When a Ga atom (bonded to 4 O at 1.82 to 1.89 Å) (the 3rd highest in coupling of 3 such) in amorphous InGaZnO4 quenched at 270 K/ps (quenched structure 6, no defects) is calculated with LAK on r2SCAN geometries (remark: such values missed their lab check; a learned potential made the glass), the NQCC C_Q for Ga-71 is 10.8 MHz.